DFT results

## MgO, defect pair of substitutional B on the Mg site and substitutional Na on the Mg site (B_{Mg}–Na_{Mg}), in its lowest form at each charge
HSE06 hybrid DFT results
remark: not checked against measurements
ε(0/-1) − Ev: 6.33 eV
pressure derivative of the (0/-1) level position above the valence-band maximum: 4 meV/GPa
pressure coefficient of the energy separation from the (0/-1) level up to the CBM: 61 meV/GPa

## In vacancy near the interface of pseudomorphic In₀.₅Ga₀.₅As on InP(001), 2.2 Å into the In0.5Ga0.5As from interface 1, at a site bonded to 4 As, Fermi level at the VBM of In0.5Ga0.5As, against tetragonal In
HISS results
remark: one site in one model; a broken-symmetry spin state; a hybrid's energy for a metal is a doubtful reference; not checked against measurements
formation energy, charge state -1: 4.61 eV